Computed values

- germanium-I, N on a lattice site, at the measured lattice, charge 0, spin 1/2, about C3v symmetry, nucleus: Ge with 1 N at 2.12 Å and 3 Ge at 2.49 to 2.50 Å, with the most spin, mean of 3 alike: r2SCAN on HSE06 geometries (remark: probably depends on the cell's size; sensitive to the k-mesh; the isotropic part lacks core polarization) ⁷³Ge isotropic HF parameter a -59.4 MHz, uniaxial part (A∥ − A_iso)/2 of the Ge-73 hyperfine tensor -2.82 MHz
- zincblende Si0.5Ge0.5, Ge-site vacancy paired with a Si-site vacancy, an ordered alloy, charge -1, spin 1/2, about C1 symmetry, nucleus: Ge with 3 Si at 2.39 to 2.41 Å, with the most spin: r2SCAN on HSE06 geometries (remark: the ground state is unsure; sensitive to the k-mesh; rough, as it's sensitive to the k-mesh; the isotropic part lacks core polarization) ⁷³Ge isotropic HF parameter a -97.7 MHz, uniaxial part (A∥ − A_iso)/2 of the Ge-73 hyperfine tensor -12.8 MHz